Simulation summary

rutile HfO2 was studied in a calculation of effective masses (r2SCAN on HSE06's structure, without spin-orbit coupling), where its splitting between the top two valence bands at the VBM equals 0.40 eV.
LiGaO2 (I-42d, tetragonal) was studied in a calculation of effective masses (r2SCAN on HSE06's structure, without spin-orbit coupling), where its splitting between the top two valence bands at the VBM equals 0.00 eV.
ZrNH (F-43m, cubic) was studied in r²SCAN (remark: or more), where its splitting between the top two valence bands at the VBM equals 3.00 eV and its minimum splitting between the top two valence bands near the VBM equals 3.00 eV.
Within a calculation of effective masses (r2SCAN on HSE06's structure, without spin-orbit coupling), Zn2GaPN4 (Pmn21) is found to have a splitting between the top two valence bands at the VBM of 0.29 eV.